{"compound": "CdSnAsSb", "space_group": "I212121", "system": "P_Sb, 12.5% P-doped", "method": "r2SCAN meta-GGA", "lattice parameter a [Å]": 6.300, "b-axis lattice constant [Å]": 6.353, "c-axis lattice parameter [Å]": 12.38, "average distance from the dopant site to its 4 nearest neighbors [Å]": 2.581, "change in average atomic volume [%]": -1.948}
{"compound": "NiAs-type SnCu", "method": "r2SCAN meta-GGA", "lattice parameter a [Å]": 4.136, "c-axis lattice parameter [Å]": 5.029, "experiment": "a = 4.2, c = 5.1 Å (NiAs type (B8))"}
{"compound": "Pt2Ni", "space_group": "I4/mmm", "method": "DFT (PBEsol)", "lattice parameter a [Å]": 2.718, "c-axis lattice parameter [Å]": 11.02, "mass density [g cm⁻³]": 18.32, "mean NN distance [Å]": 2.588, "minimum atomic pair distance r_min [Å]": 2.588}
{"compound": "zinc-blende CuCl", "space_group": "F-43m", "method": "r2SCAN meta-GGA", "lattice parameter a [Å]": 5.356, "mass density [g cm⁻³]": 4.280, "mean NN distance [Å]": 2.319, "average nearest-neighbor distance around Cl (CN = 4) [Å]": 2.319, "experiment": "a = 5.41 Å (cF8), density = 4.14 g/cm³ (nantokite, measured specific gravity)"}